HfZrTiN3 (Imm2) by PBE => density of electronic states g(E) within roughly 0.4 eV on either side of the Fermi level 0.385 states/eV per atom
ZrTi$_{2}$N$_{3}$ (Immm), (010) facet, 8.7 Å slab by PBE (remark: doubtful: it includes the strain energy of another functional's geometry) => surface energy 1.22 J m⁻²
BiSbSe$_{2}$Te, neutral Te monovacancy (next to 4 Bi and 2 Sb) in a sheet, calculated in a cell of 20 atoms by vdW-DF-cx => vacuum work function 4.97 eV
SC16 GaAs, (001) facet, 10.6 Å slab by PET-OMAD-S (machine-learned potential) => surface energy 0.50 J m⁻²; vs experiment: GaAs (F-43m): surface energy = 0.87 J/m² ((110) face, fracture energy, fracture experiments)
TiNbN2 (P-6m2), (11-20) surface, 8.9 Å film by PW91 => vacuum work function 3.39 eV
Ta2WMoSi8 (Cmm2) by PBEsol => calculated VBM–CBM gap 0.00 eV
Fe$_{3}$Ni$_{2}$ (C2/m) by EAM (force field) (remark: without LO-TO splitting) => top zone-centre optical mode 300 1/cm
Ba$_{3}$Zn$_{3}$As$_{2}$TeO$_{14}$ (P321) by PBE => volume 15.7 Å³/atom
BiSbSe$_{2}$I$_{2}$ (Pmc2$_{1}$), freestanding sheet, 2-layer by LDA => valence band maximum below the vacuum level 6.00 eV
Pd$_{3}$Li$_{3}$Al$_{2}$ (Pmm2), neutral O at an interstitial site, calculated in a cell of 32 atoms by PBE => maximum host-atom displacement 0.270 Å
Al$_{2}$PAs (P3m1), neutral H at an interstitial site, vs. pure elements, 48 atoms/cell by PBEsol => defect formation energy 1.82 eV
CrSi2 (I4/mmm), (110) surface, 4.3 Å film by r2SCAN (remark: doubtful) => vacuum work function 4.35 eV; vs experiment: CrSi2 (P6222): work function = 3.78 eV
Y$_{2}$AlGaO$_{6}$ (R3) by r2SCAN => Debye temperature derived from elastic moduli 587.2 K
In2Ga3As4Sb (Cm) by PBE (remark: doubtful: it includes the strain energy of another functional's geometry) => ΔE$_{f}$ -0.25 eV per atom
Mg3Zn2O5 (C2/m) by rigid-ion Morse (force field) => lowest zone-centre optic mode frequency (negative when imaginary) 147.4 1/cm
Ti$_{4}$CN$_{3}$ (R$\bar{3}$m), (11$\bar{2}$0) facet, 6.0 Å slab by PET-OMAD-S (machine-learned potential) => surface energy 3.28 J m⁻²